First-principles data

Ag1 Cu1 Ga2 Se2 Te2 (C2) was studied in B3LYP, where its B<sub>0</sub> equals 44 GPa. The (001) surface of Ge2 Ni1 Pd2 Ru1 (P4<sub>2</sub>/nmc) (12.7 Å thin film) was studied in HSE06, where its computed E<sub>g</sub> equals 0.00 eV. Ag1 La2 Sn2 (P4/mbm) was studied in r2SCAN, where its ΔH<sub>f</sub> equals -0.68 eV per atom. Cu1 Ir2 Ti1 (P4/mmm) was studied in BEEF-vdW, where its density of states N(E) averaged over approximately E<sub>F</sub> ± 0.4 eV equals 0.790 states/eV per atom.